r2SCAN+rVV10 predicts that K substituting for W (K_W) in 2H-WS2 (No. 194) has a distance from the K atom to its nearest neighbour, S (charge 0) of 2.58 Å and a displacement of the K atom from the lattice site (charge 0) of 0.48 Å.